- NaMoF4 in P21/c: r2SCAN meta-GGA net magnetization 0.00 Bohr magnetons per atom